Calculated properties

Compound & Symmetry & System & Theory & Result \\
\hline
scandium indium nitride Sc$_{2}$InN$_{3}$ & I4/mmm & uniaxially strained by -2.25% along [001] & GGA-PBE & ΔE vs. the undeformed cell 5.104 meV atom⁻¹; uniaxial stress (+ tensile, − compressive) -6.089 GPa \\
carbon & R$\bar{3}$m & under biaxial strain of +1.2% in the (0001) plane & GFN1-xTB (tight binding) & ΔE vs. the undeformed cell 11.15 meV atom⁻¹; average of the two in-plane principal stresses (tension taken as positive) 16.62 GPa \\
GeBi$_{2}$Te$_{4}$ & - & 2D slab, +3% equibiaxial in-plane strain & PET-OMat-S (machine-learned potential) & ΔE vs. the undeformed cell 10.82 meV atom⁻¹; average in-plane stress (tensile positive) 2.290 N/m \\
gold lithium chloride AuLi$_{5}$Cl$_{6}$ & R3 & uniaxially strained by -1.2% along [0001] & GGA-PBE & ΔE vs. the undeformed cell 0.239 meV atom⁻¹; uniaxial stress (+ tensile, − compressive) -0.232 GPa \\
rock-salt cadmium selenide & - & uniaxially strained by +1.2% along [111] & PET-OMat-S (machine-learned potential) & ΔE vs. the undeformed cell 0.771 meV atom⁻¹; uniaxial stress (+ tensile, − compressive) 0.878 GPa \\
Ge2Si3 & R3m & -1.2% biaxial strain in the (0001) plane & Tersoff (force field) & ΔE vs. the undeformed cell 3.913 meV atom⁻¹; average of the two in-plane principal stresses (tension taken as positive) -2.523 GPa \\
sodium indate & R$\bar{3}$m & under biaxial strain of +0.8% in the (0001) plane & GGA-PBE & ΔE vs. the undeformed cell 1.130 meV atom⁻¹; average of the two in-plane principal stresses (tension taken as positive) 1.956 GPa \\
AgAuS & Fddd & +1.2% biaxial strain in the (001) plane & PET-OMat-S (machine-learned potential) & ΔE vs. the undeformed cell 0.229 meV atom⁻¹; average of the two in-plane principal stresses (tension taken as positive) 0.144 GPa \\
ordered Mg$_{0.5}$Zn$_{0.5}$O & Cm & under biaxial strain of -0.75% in the (001) plane & PET-OMAD-S+D3(BJ) (machine-learned potential) & ΔE vs. the undeformed cell 0.656 meV atom⁻¹; average of the two in-plane principal stresses (tension taken as positive) -1.243 GPa \\
scandium indium nitride Sc$_{6}$InN$_{7}$ & R$\bar{3}$m & -3% uniaxial deformation along [11$\bar{2}$0], cell otherwise fixed & MACE-MPA-0 (machine-learned potential) & ΔE vs. the undeformed cell 14.07 meV atom⁻¹; uniaxial stress (+ tensile, − compressive) -13.29 GPa \\
2H delafossite copper indium oxide & - & +3.6% [11$\bar{2}$0]/[0001] shear strain & GGA-PBE & ΔE vs. the undeformed cell 1.097 meV atom⁻¹; τ 0.680 GPa \\
platinum nickel silicide PtNi$_{3}$Si$_{4}$ & Pm & +3% uniaxial deformation along [010], cell otherwise fixed & CHGNet 0.3.0 (machine-learned potential) & ΔE vs. the undeformed cell 5.551 meV atom⁻¹; uniaxial stress (+ tensile, − compressive) 4.684 GPa \\